CaIr2ZnSi (P4/nmm) by r²SCAN -> plasma energy ħω_p 3.43 eV, root-mean-square Fermi velocity 5.85 ×10⁵ m/s, electrical resistivity times electron MFP 25.1 ×10⁻¹⁶ Ω m², minimum plasma frequency 3.35 eV, maximum plasma energy ħω_p 3.46 eV, product of resistivity and electron mean free path along the most favourable axis 24.2 ×10⁻¹⁶ Ω m²
Ba3Zn2NpO9 (barium zinc neptunium oxide) (P-3m1, No. 164) by r²SCAN -> plasma energy ħω_p 1.08 eV, root-mean-square Fermi velocity 2.21 ×10⁵ m/s, electrical resistivity times electron MFP 116 ×10⁻¹⁶ Ω m², minimum plasma frequency 0.13 eV, maximum plasma energy ħω_p 1.32 eV, product of resistivity and electron mean free path along the most favourable axis 78.2 ×10⁻¹⁶ Ω m²
Ba5Sn3 intermetallic (I4/mcm, No. 140) by r²SCAN -> plasma energy ħω_p 0.80 eV, root-mean-square Fermi velocity 2.33 ×10⁵ m/s, electrical resistivity times electron MFP 192 ×10⁻¹⁶ Ω m², minimum plasma frequency 0.53 eV, maximum plasma energy ħω_p 0.91 eV, product of resistivity and electron mean free path along the most favourable axis 153 ×10⁻¹⁶ Ω m²
HfPtAu intermetallic (P4/nmm, No. 129) by r²SCAN -> plasma energy ħω_p 4.42 eV, root-mean-square Fermi velocity 6.82 ×10⁵ m/s, electrical resistivity times electron MFP 17.5 ×10⁻¹⁶ Ω m², minimum plasma frequency 3.59 eV, maximum plasma energy ħω_p 4.78 eV, product of resistivity and electron mean free path along the most favourable axis 15.0 ×10⁻¹⁶ Ω m²
Y2IrGa3 intermetallic (Cm, No. 8) by r²SCAN -> plasma energy ħω_p 3.84 eV, root-mean-square Fermi velocity 4.40 ×10⁵ m/s, electrical resistivity times electron MFP 16.0 ×10⁻¹⁶ Ω m², minimum plasma frequency 3.24 eV, maximum plasma energy ħω_p 4.74 eV, product of resistivity and electron mean free path along the most favourable axis 11.4 ×10⁻¹⁶ Ω m²
BaOsGa3 intermetallic (Pm-3m, No. 221) by r²SCAN -> plasma energy ħω_p 2.95 eV, root-mean-square Fermi velocity 4.57 ×10⁵ m/s, electrical resistivity times electron MFP 26.5 ×10⁻¹⁶ Ω m²
SmMn6Sn6 intermetallic (P6/mmm, No. 191) by r²SCAN -> plasma energy ħω_p 3.42 eV, root-mean-square Fermi velocity 4.10 ×10⁵ m/s, electrical resistivity times electron MFP 19.8 ×10⁻¹⁶ Ω m², minimum plasma frequency 2.94 eV, maximum plasma energy ħω_p 3.64 eV, product of resistivity and electron mean free path along the most favourable axis 17.3 ×10⁻¹⁶ Ω m²
Hf2TiSi2 (hafnium titanium silicide) (P4/mbm, No. 127) by r²SCAN -> plasma energy ħω_p 2.16 eV, root-mean-square Fermi velocity 3.01 ×10⁵ m/s, electrical resistivity times electron MFP 33.9 ×10⁻¹⁶ Ω m², minimum plasma frequency 1.87 eV, maximum plasma energy ħω_p 2.30 eV, product of resistivity and electron mean free path along the most favourable axis 30.6 ×10⁻¹⁶ Ω m²
VCo6Zn5 intermetallic (Cmmm, No. 65) by r²SCAN -> plasma energy ħω_p 2.84 eV, root-mean-square Fermi velocity 2.81 ×10⁵ m/s, electrical resistivity times electron MFP 18.0 ×10⁻¹⁶ Ω m², minimum plasma frequency 1.89 eV, maximum plasma energy ħω_p 3.53 eV, product of resistivity and electron mean free path along the most favourable axis 12.1 ×10⁻¹⁶ Ω m²
SrAg4As2 (strontium silver arsenide) (P42/mnm, No. 136) by r²SCAN -> plasma energy ħω_p 2.64 eV, root-mean-square Fermi velocity 6.02 ×10⁵ m/s, electrical resistivity times electron MFP 44.3 ×10⁻¹⁶ Ω m², minimum plasma frequency 2.13 eV, maximum plasma energy ħω_p 3.44 eV, product of resistivity and electron mean free path along the most favourable axis 26.7 ×10⁻¹⁶ Ω m²
La2YGe2 (lanthanum yttrium germanide) (P4/mbm, No. 127) by r²SCAN -> plasma energy ħω_p 1.47 eV, root-mean-square Fermi velocity 3.08 ×10⁵ m/s, electrical resistivity times electron MFP 78.1 ×10⁻¹⁶ Ω m², minimum plasma frequency 1.36 eV, maximum plasma energy ħω_p 1.67 eV, product of resistivity and electron mean free path along the most favourable axis 63.9 ×10⁻¹⁶ Ω m²
Hf8C3N2 (C2/m, No. 12) by r²SCAN -> plasma energy ħω_p 2.96 eV, root-mean-square Fermi velocity 3.64 ×10⁵ m/s, electrical resistivity times electron MFP 21.6 ×10⁻¹⁶ Ω m², minimum plasma frequency 2.55 eV, maximum plasma energy ħω_p 3.39 eV, product of resistivity and electron mean free path along the most favourable axis 17.2 ×10⁻¹⁶ Ω m²